Simulation summary

Compound; Case; Functional; Remark; Ionization potential (IP) [eV]
MoSSe; sheet, +2% equibiaxial in-plane strain; PBE; doubtful; 5.03
SbGaSe2Te; sheet, -0.5% equibiaxial in-plane strain; r2SCAN; doubtful; 4.41
SnSb2Te4; sheet, in-plane uniaxial ε = +6%, ⊥ shortest lattice translation; PBEsol; -; 4.88
GeSb2Se2Te2; sheet, +3.6% equibiaxial in-plane strain; r2SCAN; doubtful; 4.64
NbWReS6; sheet; PBEsol; -; 5.75
SnS; sheet; PBEsol; -; 4.41
WS2; sheet; r2SCAN; -; 5.92
HfSeTe; sheet, +2.4% biaxial strain in its plane; r2SCAN; -; 5.17
SnBiSbSe4; sheet; PBEsol; doubtful; 5.44
In3AlGa2Se6; sheet; PBEsol; doubtful; 6.08
Hf2ZrS4Se2; sheet, uniaxial Δa/a_0 = +3.2% at fixed transverse dimensions, with a the shortest lattice vector; HSE06@PBE; -; 6.69
VReS4; sheet, +3% uniaxial strain along a shortest lattice vector; optB88-vdW; -; 5.61